Computed values

1. Cs₂MgPbS₄ (I4̄2m): PBEsol static εr 8.5
2. Cs₂RbSbF₆ (R3): PBEsol C44 8.46 GPa, maximum zone-centre phonon frequency ω_max of the modelled cell 438.7 cm⁻¹, mixing enthalpy with respect to R3 Rb₃SbF₆ and R3 Cs₃SbF₆ -4.919 meV/atom, Poisson's ratio νH in the Hill approximation 0.350, polycrystalline P-wave velocity 2.691 km s⁻¹, polycrystalline shear wave velocity 1.294 km s⁻¹
3. LaMgPtGe₂ (I4̄m2): PBEsol bulk modulus K 102 GPa
4. TiNbWAl (P4mm), at a pressure of 7.5 GPa: revTPSS electronic DOS in a window of about ±0.2 eV centered on the Fermi energy 0.541 states/eV per atom, average Fermi velocity 2.945 10⁵ m/s
5. ordered In₀.₂₅Al₀.₇₅P₀.₅Sb₀.₅ (Cmm2): PBEsol electron band mass 0.18 m_0
6. In2Al3AsBi4 (R3m): HSE06 volume per atom 32.5 Å3/atom
7. CaCo₂SiSb (I4mm): PBEsol+DMFT maximum long-time d-shell magnetic moment in the paramagnetic phase 0.194 μB, highest instantaneous on-site magnetic moment of the d electrons 1.372 μB, m*/m_band 1.382
8. HfSn₂S₄Se₂ (Cm), (001)-plane biaxial strain: -1.2%: rVV10 lowest zone-center optical phonon frequency (negative if imaginary) 40.70 cm⁻¹
9. Sc₃Se₂S₂ (C2/m), (001)-plane biaxial strain: +1%: HISS+SOC electronic DOS in a window of about ±0.2 eV centered on the Fermi energy 0.221 states/eV per atom, ΔE vs. the undeformed cell 2.097 meV/atom, average in-plane stress (σxx + σyy)/2 (tensile > 0) 1.552 GPa
10. Sc₃PtGa₂Al₃ (P6̄2m): N12 formation enthalpy -0.90 eV per atom
11. Na₄InI₅ (Immm): PBEsol (remark: without LO-TO splitting) highest phonon wavenumber at q = 0 (without LO–TO splitting) 156 cm⁻¹
12. HfZrCo₂Zn (C2): HISS+SOC electronic DOS in a window of about ±0.4 eV centered on the Fermi energy 0.487 states/eV per atom